First-principles data

Q: What does r2SCAN+SOC give for Co2Pt3 [No. 139]?
A: The total magnetic moment per atom is 1.03 μ_B/atom.

Q: What does DFT-HSE06 give for Mo4BSi [P4/mcc] (remark: doubtful: it includes the strain energy of another functional's geometry)?
A: The ΔHf is -0.30 eV per atom.

Q: What does PET-OMat-S (machine-learned potential) give for Cd2CuInS4 [No. 121]?
A: The bulk modulus B is 58 GPa.

Q: What does PBEsol+SOC give for the (001) surface of FePt2 [I41/amd] (5.7 Å film)?
A: The computed energy band gap is 0.00 eV.